First-principles data

In3BN4 [Imm2] / TASK / calculated bandgap 0.60 eV
Mg3Cu3P4 [P-43m] / DFT-LDA (remark: doubtful: it includes the strain energy of another functional's geometry) / ΔEf -0.14 eV per atom
VHfCN [R3m], ε_[1-100] = +0.75%, uniaxial / r2SCAN meta-GGA / average transverse strain -0.170 %
ZrHfPd2Si4 [Pm] / DFT (PBEsol) / electronic density of states near the Fermi level (within about 0.2 eV) 0.371 states/eV per atom
TaV2Ni6Hg3 [Cmmm] / HSE06 hybrid DFT / electronic density of states near the Fermi level (within about 0.4 eV) 0.424 states/eV per atom / polycrystalline shear modulus in the Voigt-Reuss-Hill approximation 59.85 GPa / modulus of elasticity (Hill average) 159.6 GPa / isotropic Poisson ratio (VRH) 0.334 / longitudinal acoustic velocity (polycrystalline average) 4.427 km s⁻¹ / vt (polycrystal) 2.212 km s⁻¹
Y2Ge3Si2 [C2/m] / PET-OMat-S (machine-learned potential) / frequency of the lowest Γ-point optical mode (negative values denote imaginary frequencies) 88.92 cm^-1
Co3Ni3Ge2Si4 [Pm], at 16 GPa / BEEF-vdW / cell volume per atom 11.1 A^3/atom
SbAlPAs [Cm] / r2SCAN meta-GGA / electronic density of states near the Fermi level (within about 0.4 eV) 0.161 states/eV per atom
Ir7Pd2 [P-62m] / PET-OMat-S (machine-learned potential) / bulk modulus B 286 GPa
Pt5Cu2Ni [R-3m] / MACE-MPA-0 (machine-learned potential) / elastic stiffness constant C11 278.1 GPa / elastic stiffness constant C12 181.9 GPa / elastic stiffness constant C13 140.6 GPa / elastic stiffness constant C33 327.9 GPa / elastic stiffness constant C44 10.68 GPa
Cd3SeTe2 [P-3m1] / r2SCAN meta-GGA / Debye temperature (elastic) 213.4 K
BaCaHgP2 [Cmc21] / r2SCAN meta-GGA / hole conductivity effective mass (directional harmonic mean) 0.275 m0